MoO/Mo(110) adsorption system by rev-vdW-DF2 -> Bader net charge Q_ads -0.90 e, adsorbate-induced work function change, one adsorbate per 1.12 nm² -0.36 eV, harmonic ν_max of the adsorbate 441 cm⁻¹
HBr on dried a-SiO2, free OH density 1.4 × 10¹⁴ cm⁻², with strained, exposed Si, 0.69 intact molecules per nm² by r2SCAN+rVV10 (remark: one small patch, and a learned potential made the glass; the surface is metastable, as it has a lower form) -> sum of the net atomic Bader charges over the adsorbate -0.02 e, E_vac(after adsorption) − E_vac(before adsorption) 0.44 eV
AlMe3 on Cl-terminated Si(100)-(2×1) with one Cl per dimer atom, 0.85 intact molecules per nm² by r2SCAN+rVV10 (remark: at best metastable, as a reacted form is lower in r2SCAN+rVV10) -> sum of the net atomic Bader charges over the adsorbate 0.01 e, E_vac(after adsorption) − E_vac(before adsorption) 0.18 eV
SiH3(NiPr2) on p(2×2)-O/Ru(0001), 0.25 ML O in hcp hollows, 0.99 intact molecules per nm² by r2SCAN+rVV10 (remark: at best metastable, as a reacted form is lower in r2SCAN+rVV10) -> sum of the net atomic Bader charges over the adsorbate 0.16 e, work function shift upon adsorption -1.05 eV
adsorbed Si2H6 on bare Co(0001), 1.19 intact molecules per nm² by r2SCAN+rVV10 (remark: partly dissociated, with a bond stretched by over 18%; at best metastable, as a reacted form is lower in r2SCAN+rVV10; some Bader basins are ill defined) -> sum of the net atomic Bader charges over the adsorbate -0.04 e
atomic H on H-precovered Rh(111) (12.7 H/nm²), 1.57 nm² of surface per periodic cell by rev-vdW-DF2 -> Bader net charge Q_ads -0.14 e, adsorbate-induced work function change -0.01 eV, harmonic ν_max of the adsorbate 1151 cm⁻¹
Ni(CH3C(O)CHC(CH2)O) adsorbed on Ni/Si-terminated NiSi(010) (axes b < a < c) by rev-vdW-DF2 -> Bader net charge Q_ads -1.77 e, adsorbate-induced work function change, one adsorbate per 1.16 nm² -0.75 eV, harmonic ν_max of the adsorbate 3059 cm⁻¹
TaCl5 on 4H-SiC(0001) terminated by one OH group per surface Si atom, 1.02 intact molecules per nm² by r2SCAN+rVV10 (remark: an idealized termination) -> sum of the net atomic Bader charges over the adsorbate 0.02 e, E_vac(after adsorption) − E_vac(before adsorption) -0.29 eV
SiH2Cl2 on a clean germanium (100) surface, p(2×2) reconstruction with asymmetric (buckled) dimers, 0.78 intact molecules per nm² by r2SCAN+rVV10 (remark: at best metastable, as a reacted form is lower in r2SCAN+rVV10) -> sum of the net atomic Bader charges over the adsorbate -0.02 e, E_vac(after adsorption) − E_vac(before adsorption) -0.13 eV
tailed-C7 adsorbed on Ir(111), tailed-C7: a ring of six bare carbon atoms with a seventh on it by rev-vdW-DF2 -> Bader net charge Q_ads -1.10 e, adsorbate-induced work function change, one adsorbate per 1.03 nm² -0.27 eV, harmonic ν_max of the adsorbate 1235 cm⁻¹
c-CH(O)CHCHCHCH/Ni(111) by rev-vdW-DF2 -> Bader net charge Q_ads -0.76 e, adsorbate-induced work function change, one adsorbate per 0.85 nm² -0.94 eV, harmonic ν_max of the adsorbate 3073 cm⁻¹
CH2CN(CH2)CH2* on Si-terminated NiSi2(111) by rev-vdW-DF2 -> Bader net charge Q_ads -1.46 e, adsorbate-induced work function change, one adsorbate per 1.15 nm² -0.64 eV, harmonic ν_max of the adsorbate 3116 cm⁻¹
HCl adsorbed on the hydroxylated (10-10) surface of wurtzite ZnO carrying 3.0 terminal OH, 3.0 bridging OH and 3.0 H2O per nm², 0.75 intact molecules per nm² by r2SCAN+rVV10 (remark: at best metastable, as a reacted form is lower in r2SCAN+rVV10) -> sum of the net atomic Bader charges over the adsorbate -0.05 e, E_vac(after adsorption) − E_vac(before adsorption) 0.30 eV
CH2 adsorbed on RhSi(011) (MnP type, b < a < c setting) with Si termination by rev-vdW-DF2 -> Bader net charge Q_ads -0.82 e, adsorbate-induced work function change, one adsorbate per 1.58 nm² -0.03 eV, harmonic ν_max of the adsorbate 3080 cm⁻¹
atomic chlorine on the bare W(110) surface, coverage of 0.88 nm⁻² by r2SCAN+rVV10 -> sum of the net atomic Bader charges over the adsorbate -0.63 e, work function shift upon adsorption -0.14 eV, absolute net spin population of the adsorbate from Hirshfeld analysis 0.00 μ_B
Ni(iPr-amd)2 adsorbed on Al/Ni-terminated NiAl(110) precovered with 2.4 CH3 per nm², 1.64 nm² cell, iPr-amd: N,N'-diisopropylacetamidinate by rev-vdW-DF2 -> Bader net charge Q_ads -0.38 e, adsorbate-induced work function change -1.47 eV, harmonic ν_max of the adsorbate 3075 cm⁻¹
SiH2(NHtBu)2 adsorbed on bare TiN(100), 0.56 intact molecules per nm² by r2SCAN+rVV10 -> sum of the net atomic Bader charges over the adsorbate 0.12 e, work function shift upon adsorption -0.45 eV
freestanding MoS2 monolayer with adsorbed HfCl4, 0.72 intact molecules per nm² by r2SCAN+rVV10 -> sum of the net atomic Bader charges over the adsorbate -0.01 e, E_vac(after adsorption) − E_vac(before adsorption) 0.04 eV
Mo(NMe2)4 adsorbed on bare Cu2O(111), 0.81 intact molecules per nm² by r2SCAN+rVV10 (remark: partly dissociated, with a bond stretched by over 18%) -> sum of the net atomic Bader charges over the adsorbate 0.16 e, E_vac(after adsorption) − E_vac(before adsorption) -1.14 eV, absolute net spin population of the adsorbate from Hirshfeld analysis 1.86 μ_B
TiCl4 adsorbed on hydroxylated monoclinic ZrO2(-111), with 4.5 bridging OH per nm², coverage 0.75 per nm², intact by r2SCAN+rVV10 (remark: a bond of the surface opens) -> sum of the net atomic Bader charges over the adsorbate -0.31 e, E_vac(after adsorption) − E_vac(before adsorption) 1.01 eV
Co(cyclo[CCHCHCHCH])(CO)2 adsorbed on Co/Si-terminated CoSi(100) by rev-vdW-DF2 (remark: some starts fell apart, so it may be short-lived) -> Bader net charge Q_ads -0.58 e, adsorbate-induced work function change, one adsorbate per 1.56 nm² -0.33 eV, harmonic ν_max of the adsorbate 3150 cm⁻¹
CH3NC(ads) on β-Mo2N(001) (Mo/N-term.) by rev-vdW-DF2 -> Bader net charge Q_ads -1.13 e, adsorbate-induced work function change, one adsorbate per 1.08 nm² -0.25 eV, harmonic ν_max of the adsorbate 3024 cm⁻¹
AlCl3 adsorbed on bare diamond(100), with symmetric dimers (2×1), coverage 0.99 per nm², intact by r2SCAN+rVV10 (remark: a lower magnetic state wasn't used; partly dissociated, with a bond stretched by over 18%) -> sum of the net atomic Bader charges over the adsorbate 0.43 e, E_vac(after adsorption) − E_vac(before adsorption) 0.25 eV
cyclo[CH2CHCHCHCHCH] on Ru/Si-terminated CsCl-type RuSi(110) by rev-vdW-DF2 -> Bader net charge Q_ads -0.71 e, adsorbate-induced work function change, one adsorbate per 0.97 nm² -0.90 eV, harmonic ν_max of the adsorbate 3076 cm⁻¹